With DFT-PBEsol, we obtain for Mn2N [P-31m] (spins 120° order) a net magnetic moment μ of 0.00 Bohr magnetons per atom.
Calculations on zinc silicate [I4/mmm, tetragonal] with DFT-r2SCAN yield an E_f of -1.83 eV/atom. When Zn2SiO4 (R-3) is measured, the formation enthalpy is -1636.7 kJ/mol (298 K).
Calculations on Zn2Hg2SSe2Te [Amm2, orthorhombic] (on the lattice of Zn2Cd2SSe2Te) with DFT-r2SCAN yield a 50th-percentile optical transition energy of 4.062 eV.
With HLE16, we obtain for K3AgH4 [Imm2] (remark: doubtful) a hole effective mass (harmonic mean over directions) of 2.250 m₀.
Calculations on Ca5Pb4Al [P4/mmm] (at 1 GPa) with DFT-r2SCAN yield an average volume per atom of 28.2 A^3/atom.
With DFT-HSE06, we obtain for KB2BiO6 [R-3, rhombohedral] an average volume per atom of 13.5 A^3/atom.
Calculations on B2SbAs [Cm, monoclinic] (Cm order with 50% unlike pairs) with DFT-HSE06 yield a calculated band-gap energy of 1.28 eV.
With DFT-PBEsol, we obtain for CsK3S2 (cesium potassium sulfide) [P-4m2, tetragonal] a calculated band-gap energy of 1.98 eV.